Computed values

Q: What does r²SCAN+rVV10 give for an unsupported 6-cation-layer Hf0.5Zr0.5O2 (100) slab cleaved from the monoclinic P21/c phase (Hf and Zr in alternate planes, with 1 × (O replaced by 2 F) on each face per 27 Å² cell) (remark: not checked against measurements)?
A: The mean cation–O bond length for 4-coordinate O at the surface is 2.22 Å and the average Bader charge of surface O_4c is -1.37 e.